Computed values

Formula	Case	Theory	Remark	Result
low-cristobalite SiO2(101) with 4.9 single silanol groups per square nanometre	reaction O-H* + GaMe3 → O-GaMe2* + CH4 (first ligand exchange), 1.63 nm² supercell	rev-vdW-DF2//r²SCAN+rVV10	not checked against measurements	energy of adsorption before reaction, with negative values for bound states -0.64 eV; reaction energy ΔE, separated reactants → separated products -1.39 eV; reaction energy ΔE, separated reactants → separated products, at the most favorable site found -1.63 eV; product-complex energy relative to the separated reactants (products adsorbed, not yet desorbed) -1.53 eV; desorption energy of the gaseous product 0.14 eV
clean Si(001)-(2×1) surface	reaction SnH4(g) → SnH3* + H* (dissociative adsorption) at neighbouring atoms of two dimers in one row (bare Si and bare Si), 2.36 nm² supercell	r²SCAN+rVV10	not checked against measurements	energy of adsorption before reaction, with negative values for bound states -0.70 eV